Computed values

ordered Ga0.8Al0.2Sb in R3m; DFT-LDA (remark: doubtful: it includes the strain energy of another functional's geometry); heat of formation: -0.12 eV per atom